DFT results

Q: What does MVS give for Sr<sub>5</sub>MgSe<sub>6</sub> (C2/m, #12)?
A: The theoretical electronic band gap is 2.99 eV.